DFT results

According to rev-vdW-DF2, the reaction Rh(MeCp)(chd)* → Rh(MeCp)* + chd* on Rh(111) precovered with 7.6 O per nm² (1.57 nm² cell, chd: 1,3-cyclohexadiene) (remark: the layer has a lower arrangement that the search missed; the search may have missed a lower arrangement of the layer; DFT didn't follow the whole path) has a Rh-C distance in the transition state (breaking bond) of 2.10 Å, a magnitude of the transition state's imaginary frequency (rigid slab) of 42 cm-1, a net Bader charge on the adsorbate in the transition state of 1.14 e and a zero-point correction to the forward barrier of 0.00 eV.